First-principles data

single Si atom adsorbed on W(100)
functional: transition-state theory on r2SCAN+rVV10
remark: this method missed its lab check on barriers; the slab's magnetism may be an artefact
rate per path of hopping in the second easiest direction (25 °C): 1.9e-25 s⁻¹
rate per path of hopping in the second easiest direction (100 °C): 6.9e-18 s⁻¹
rate per path of hopping in the second easiest direction (250 °C): 2.9e-09 s⁻¹
rate per path of hopping in the second easiest direction (400 °C): 0.00018 s⁻¹